Computed values

* bare Co(0001), surface Co atom (bonded to 9 Co, and to O of the adsorbate; 0.1 Å above the adsorbate-free surface's top heavy atom; one of 4 alike) beside reacted H2O2 (split into 2 × OH (on Co)), coverage 1.19 per nm²: r2SCAN ΔSCF on r2SCAN+rVV10 geometries (remark: other products may be lower; about the mean of a spin-split line) Co 2p3/2 CLS relative to the substrate component -0.09 eV, initial-state contribution to the substrate-referenced cobalt 2p3/2 binding-energy shift -0.14 eV, Co 2p3/2 final-state shift vs. the substrate line 0.05 eV
* clean CoSi2(111) surface with Si–Co–Si trilayer termination, surface Co atom (bonded to 7 Si, and to Ga of the adsorbate; 0.6 Å below the adsorbate-free surface's top heavy atom) beside reacted GaEt3 (split into C4H10Ga (on Co and Si) and C2H5 (on Si)), coverage 0.91 per nm²: PBEsol ΔSCF on r2SCAN+rVV10 geometries (remark: its lab check passed, but had no case like this; other products may be lower) Co 2p3/2 CLS relative to the substrate component -0.21 eV